Calculations on the F_C defect in cubic diamond (C) (charge -1, spin 1, about C3v symmetry, nucleus: C with 4 C at 1.52 to 1.55 Å, 2.33 Å from the atom with the most spin, mean of 3 alike) with HSE06 hybrid DFT yield an isotropic ¹³C hyperfine coupling constant of 19.0 MHz, a dipolar part of the ¹³C hyperfine interaction, (A∥ − A_iso)/2 of 1.95 MHz, a spin-up minus spin-down electron count in the atom's Voronoi cell of 0.032 electrons, a s-orbital spin population in the atom's PAW sphere of 0.005 electrons and a p contribution to the site's PAW-sphere spin magnetisation of 0.018 electrons. With DD-PBE0 on HSE06 geometries, we obtain for the Oᵢ-Hᵢ complex in 4H-SiC (4H polytype, charge 0, spin 1/2, about C1 symmetry, nucleus: C with 4 Si at 1.83 to 1.87 Å, 1.83 Å from the atom with the most spin) (remark: this charge is never the stable one) an isotropic ¹³C hyperfine coupling constant of 33.6 MHz, a dipolar part of the ¹³C hyperfine interaction, (A∥ − A_iso)/2 of 0.59 MHz and a spin-up minus spin-down electron count in the atom's Voronoi cell of 0.026 electrons. Calculations on the Oᵢ-Cᵢ complex in Si-I (charge +1, spin 1/2, about Cs symmetry, nucleus: C with 3 Si at 1.79 to 1.82 Å, part of the defect and with the most spin) with PBEsol on HSE06 geometries (remark: sensitive to the k-mesh; rough, as it's sensitive to the k-mesh) yield an isotropic ¹³C hyperfine coupling constant of 15.4 MHz and a dipolar part of the ¹³C hyperfine interaction, (A∥ − A_iso)/2 of 18.6 MHz.